monoclinic ZrO2 (P21/c), Be on Zr's site, charge -1, spin 1/2, about C1 symmetry, nucleus: Zr with 7 O at 2.05 to 2.21 Å, 2.2 Å from the atom with the most spin
functional: r2SCAN on HSE06 geometries
remark: this charge is never the stable one
⁹¹Zr nuclear quadrupole coupling constant (NQCC): -29.5 MHz
local spin population from Voronoi analysis: -0.015 electrons

HfZrO4 (#7), Mg_Hf–V_O pair, polar orthorhombic phase, Hf and Zr in alternate (001) planes, charge -1, spin 1/2, on the O site with 2 Hf and 1 Zr at a mean 2.11 Å, about C1 symmetry, nucleus: Zr with 7 O at 2.04 to 2.28 Å, 3.54 Å from the atom with the most spin
functional: r2SCAN on HSE06 geometries
⁹¹Zr nuclear quadrupole coupling constant (NQCC): 22.5 MHz
local spin population from Voronoi analysis: 0.009 electrons